{"compound": "Ag₂Li₂Cl₅", "space_group": "No. 46", "method": "HSE06", "computed energy gap [eV]": 0.0}